First-principles data

With r2SCAN meta-GGA, we obtain for TlSr2AtO6 (space group R3) a splitting of the top two valence bands of 1.33 eV.
Calculations on Ni6MnHf (space group P63/mmc) with r2SCAN meta-GGA yield an average Bader volume per Hf atom of 11.9 Å³, an average Bader volume per Mn atom of 10.4 Å³ and an average Bader volume per Ni atom of 12.2 Å³.
Calculations on Nb5TiC4 (space group C2/m) with r2SCAN meta-GGA yield an absorptive part of the interband relative permittivity at 0.5 eV of 48, an absorptive part of the interband relative permittivity at 0.75 eV of 35, an absorptive part of the interband relative permittivity at 1 eV of 28, an absorptive part of the interband relative permittivity at 1.25 eV of 30, an absorptive part of the interband relative permittivity at 1.5 eV of 27 and an absorptive part of the interband relative permittivity at 2 eV of 21.
Calculations on Ru2Y3Ge3 (space group Cmcm) with r2SCAN meta-GGA yield an elastic modulus c11 of 197 GPa, an elastic modulus c12 of 85.5 GPa, an elastic modulus c13 of 61.0 GPa, an elastic modulus c22 of 160 GPa, an elastic modulus c23 of 58.5 GPa and an elastic modulus c33 of 210 GPa.